Simulation summary

With a photovoltaic cell's simulation (drift-diffusion, with HSE06's gap and AMSET on r2SCAN's bands), we obtain for KCuTe in P63/mmc, No. 194 (light: sun, lifetime: 1, gap: HSE06, bands: semilocal) a solar cell efficiency of 19.2 %, an open-circuit photovoltage under sunlight of 1.02 V, a Jsc/Pin under sunlight of 228 mA/W and a J–V curve fill factor under solar irradiation of 82 %.
Calculations on Ca6Ga2As2Se5 in R-3m (light: sun, lifetime: 1, gap: G0W0, bands: semilocal) with a photovoltaic cell's simulation (drift-diffusion, with G0W0's gap and AMSET on r2SCAN's bands) yield a solar cell efficiency of 10.2 %, an open-circuit photovoltage under sunlight of 0.59 V, a Jsc/Pin under sunlight of 250 mA/W and a J–V curve fill factor under solar irradiation of 69 %.